DFT results

Cd3SeTe2 (space group C2), using the Hg3SeTe2 cell parameters / HSE06 hybrid DFT / calculated VBM–CBM gap: 0.8 eV